DFT (PBEsol) predicts that the (100) surface of TiSi (Cmmm) (5.4 Å film) has a mean distance to the closest neighbouring atom of 2.645 Å, a distance between the top and bottom atomic planes of the slab of 3.712 Å and a shortest interatomic distance of 2.639 Å.
DFT-LDA gives a (11-20)-oriented surface of CsICl2 (cesium dichloroiodate) (R-3m) (6.0 Å film) a mean distance to the closest neighbouring atom of 2.760 Å, a distance between the top and bottom atomic planes of the slab of 3.395 Å and a shortest interatomic distance of 2.546 Å.